[r2SCAN meta-GGA] LiAl3 [I4/mmm]: spectral bandwidth of optical hyperbolicity = 0.00 eV, metric chroma (C*) = 3, color coordinate L* = 91, a* (+ red, − green) = -2, b* component in CIE L*a*b* color space = -3, lowest plasma energy ħω_p over all polarisations = 8.34 eV
[DFT (PBEsol)] ZrSiAs [P4/nmm]: calculated energy band gap = 0.00 eV
[HSE06 hybrid DFT] Li4ScTeBr5 [C2/m]: high-frequency relative permittivity = 3.98, min. optical phonon freq. (Γ point) = -100 cm^-1, highest zone-centre phonon wavenumber with the longitudinal-optical (LO) correction = 351 cm^-1, largest principal value of Z*(Sc) = 5.77 e, refractive index for light polarised along the slowest principal axis = 2.17
[r2SCAN+rVV10, from the optical spectrum] K2AuC6 [P-3m1]: intraband plasma energy ħω_p = 3.49 eV
[r2SCAN meta-GGA] TlTmO2 [R-3m]: density = 10.36 g/cm^3
[HSE06 hybrid DFT] RbInBr2 [Amm2]: calculated direct band gap = 2.59 eV
[r2SCAN meta-GGA] Cu3S2 [P63/mmc]: formation energy per atom = -0.21 eV/atom
[r2SCAN+D4] ScSI [Pmmn]: minimum splitting between the top two valence bands near the VBM = 0.28 eV, hole effective mass in the lightest direction = 0.23 m0, effective hole mass mh* along the direction of largest mass = 1.48 m0, energy separation to the next band at the valence band maximum = 0.35 eV, average in-plane hole effective mass = 0.38 m0
[r2SCAN meta-GGA] Pd5GaAs [P4/mmm]: density = 10.42 g/cm^3, E_hull (compound itself excluded from the hull) = -17 meV/atom, E_coh = 4.25 eV/atom, Fermi-level density of states = 0.12 per eV per atom
[r2SCAN+rVV10] Pd3P2Se6S2 [P-3m1]: volume = 25.0 Å3/atom
[Boltzmann equation in PET-MAD, on a structure that the potential relaxed and DFT didn't] BiScS3 [R-3], temperature: 300: off-diagonal fraction κOD/κL at 300 K (phonon Boltzmann transport, MLFF) = 12 %, 4-phonon scattering normalised by total scattering for heat-transporting modes at 300 K (phonon Boltzmann equation, MLFF) = 8 %, thermal-conductivity-weighted median phonon mean free path at 300 K from the BTE with a machine-learning interatomic potential = 30.1 nm
[r2SCAN meta-GGA] Sr2PdC3 [P3m1]: density = 4.18 g/cm^3, E_coh = 5.33 eV/atom, Fermi-level density of states = 0.284 per eV per atom
[HSE06 hybrid DFT] LiCuF4 [Cmmm]: maximum on-site magnetic moment = 1.29 Bohr magnetons, net magnetization = 0.00 T, E(lowest non-FM order) − E(FM) = -4 meV per magnetic atom
[DFT (PBE)] NaLiAu [Pnma], wavelength: 633, thickness: 10: b* component in CIE L*a*b* color space = 46, metric chroma (C*) = 47, flat-surface absorptance averaged over the solar spectrum = 32 %, daylight transmittance at a film thickness of 10 nm = 67 %, spectral bandwidth of optical hyperbolicity = 0.00 eV, absolute reflectance anisotropy between polarizations at 633 nm = 6 points
[r2SCAN+U] delafossite silver chromite: minimum splitting between the top two valence bands near the VBM = 0.00 eV, hole effective mass in the lightest direction = 3.20 m0, effective hole mass mh* along the direction of largest mass = 12.66 m0, energy separation to the next band at the valence band maximum = 0.29 eV
[r2SCAN meta-GGA] Ti2ZnB2 [Cmmm]: magnetic moment per atom = 0.00 Bohr magnetons per atom
[r2SCAN+rVV10] Pb2Ge10Te11I2 [R-3m], no spin: volume = 28.5 Å3/atom
[r2SCAN+rVV10] LiBeB4N5 [C2/c]: magnetic moment per atom = 0.00 Bohr magnetons per atom
[r2SCAN meta-GGA] BiBr2F [Immm]: high-frequency relative permittivity = 4.40
[r2SCAN+rVV10] Na3VO2F4 [P1], no spin: formation energy per atom = -2.78 eV/atom
[DFT (PBE)] HfCrB4 [Cmmm]: volume = 8.9 Å3/atom
[r2SCAN+rVV10] KCa3N [P63/mmc]: density = 1.57 g/cm^3, E_hull (compound itself excluded from the hull) = 166 meV/atom, E_coh = 2.87 eV/atom, Fermi-level density of states = 0.56 per eV per atom
[a learned potential, Reuss's bound at 300 K, on a structure that the potential relaxed and DFT didn't] Zr5NiBi3 [P63/mcm]: KR (300 K, MLIP) = 111.7 GPa
[r2SCAN meta-GGA] CuHgSi3As5 [P1]: calculated energy band gap = 0.64 eV